Computed values

## amorphous-phase As$_{2}$Se$_{3}$, reaction As-As + H2 → As-H + H-As of one molecule with one As-As bond, at one 2.54 Å bond picked for a low product, with the attacked As bonded to 2 Se and 1 As, and the leaving As to 2 Se and 1 As at angles of 84° and 114° to the bond
transition-state theory on r2SCAN+rVV10 results
remark: not checked against measurements; a learned potential made the glass; rough, as the saddle's unstable mode wasn't resolved; a higher saddle may lie on the way; no tunnelling or back reaction
log₁₀ A (pre-exponential factor A in s⁻¹, with zero-point correction, 25 °C): 11.9
log10 rate coefficient (s⁻¹, molecule already at the bond, 400 °C): -1.5
log₁₀ of the pseudo-first-order rate constant per bond in s⁻¹, in equilibrium with gas at 1 bar and 400 °C: -7.2
log₁₀ A (pre-exponential factor A in s⁻¹, with zero-point correction, 400 °C): 11.6
log10 rate coefficient (s⁻¹, molecule already at the bond, 900 °C): 3.9
log₁₀ of the pseudo-first-order rate constant per bond in s⁻¹, in equilibrium with gas at 1 bar and 900 °C: -1.2

## second intermediate in the aqueous cleavage of the Si-H bond of SiH3-H by OH⁻ with N(CH3)4⁺, 3 further explicit waters, etchant at 1 mol/L, its parts already together, associative path; at this point: with the bond broken and a new group on the center
ωB97M-V/SMD//B3LYP-D4 results
IAO-derived charge of the silicon center: 1.01 e
q$_{IAO}$(leaving H): -0.49 e
new-bond Si–O Wiberg index: 0.79

## the reaction Si2H6* → 2 SiH3* on Ni/Si-terminated NiSi(111) precovered with 0.6 iPr-dad per nm², 1.54 nm² cell, iPr-dad: 1,4-diisopropyl-1,4-diazabutadiene
RPBE//rev-vdW-DF2 results
remark: not checked against measurements; an adsorbed state may be short-lived
energy change of the surface reaction, each species adsorbed on its own: -1.62 eV

## gaseous Ge(hmds)2, name: bis(bis(trimethylsilyl)amido)germanium
ωB97X-D3(BJ) results
Ge Hirshfeld charge: 0.35 e
Hirshfeld charge on each bis(trimethylsilyl)amido ligand: -0.17 e

## aqueous oxidation of the Si-H bond of SiH$_{2}$(NH$_{2}$)-H (a cluster model of hydrogen-rich nitride or polysilazane) by HO$_{2}$⁻, 3 more waters included explicitly, 1 mol dm⁻³ etchant, oxidation proceeds stepwise
r2SCAN-D4/SMD//B3LYP-D4 results
remark: this method missed its lab check; probably overstates the barrier, as another protonated group would leave first
Gibbs free energy barrier at 25 °C (largest rise from the reactants or any preceding minimum): 49.8 kJ mol⁻¹
log10 k (Eyring, per bond, k in s⁻¹, 25 °C, 1 M etchant): 4.1

## [Sn(C$_{2}$H$_{6}$O$_{7}$P$_{2}$)(OH)(H$_{2}$O)]⁻ dissolved in water, distorted seesaw, singlet, ligand bound by 2 phosphoryl O, protonated at alcohol O and phosphoryl O ×2; ligand, in any protonation state: 1-hydroxyethane-1,1-diphosphonate
ωB97M-V/SMD//B3LYP-D4 with no outer waters results
partial charge on Sn from IAO population analysis: 1.10 e
q(1-hydroxyethane-1,1-diphosphonate), IAO: -1.71 e
total IAO partial charge of the H₂O ligand: 0.08 e
net IAO charge on coordinated hydroxide: -0.47 e
IAO charge on the most positive H: 0.420 e

## aqueous conversion of [Ti(NO3)(H2O)5]²⁺ (pentagonal bipyramidal, doublet, ligand bound by 2 O) to [Ti(NO3)(H2O)6]²⁺ (square antiprismatic, doublet, ligand bound by 2 O), balanced by liquid water; ligand, in any protonation state: nitrate
ωB97M-V/SMD//B3LYP-D4 with no outer waters results
remark: not checked against measurements
ΔG° at 25 °C: 20.8 kJ mol⁻¹

## splitting of surface-bound HCHO into surface-bound HCO and H on the rhodium (111) surface already carrying 1.9 cyclopentadienyl ligands per square nanometer, 1.57 nm² surface supercell
RPBE//rev-vdW-DF2 results
remark: any barrier to entering the layer is left out
E$_{TS}$ − E(gas-phase reactant): -0.12 eV